Compound, Symmetry, Case, Method, Lattice constant a [Å], Cell length c [Å], Average nearest-neighbor distance at the doped site [Å], Relative change in volume per atom [%]
FeMg2BaH8, "P-3m1, #164", "copper replacing magnesium (Cu_Mg), 1-in-6 replacement", DFT (r2SCAN), 4.552, 6.811, 1.576, -0.597